| crystal | symmetry | system | theory | cell volume per atom [Å^3/atom] |
|---|---|---|---|---|
| MgMnCoPt | #216 | - | MACE-MPA-0 (machine-learned potential) | 14.1 |
| PdAl₂ | #225 | at 16 GPa | DFT-LDA | 15.1 |
| InAlAsSb | #26 | - | r2SCAN meta-GGA | 28.7 |
| Sn₃Ge₅Si₆ | #8 | - | r2SCAN meta-GGA | 23.7 |